DFT results

Compound, Symmetry, Functional, Permittivity at 633 nm (ε1), Permittivity at 633 nm (ε2)
ZnPdMg, Cmcm, r²SCAN, -15, 11
Sr2Rh4Ge3Sb, P-4m2, r²SCAN, -7.2, 11
CoFe6Ge, P4/mmm, r²SCAN, -2.7, 20
Ga3IrRu2, P4/mmm, r²SCAN, 2.6, 8.6
Mn3C2, R-3c, r²SCAN, 5.8, 24
Ga5IrRh4, P4/mmm, r²SCAN, 5.5, 15
Ga2AgMg3, P4/mmm, r²SCAN, -21, 8.2
SnZr7, Fm-3m, r²SCAN, -2.0, 16
Zn3La3Si2, Cmcm, r²SCAN, 2.8, 18
In3IrK, Pm-3m, r²SCAN, 16, 13
Pt14TiMg, P4/mmm, r²SCAN, -18, 36
L10 GaFeNi2, -, r²SCAN, 4.2, 22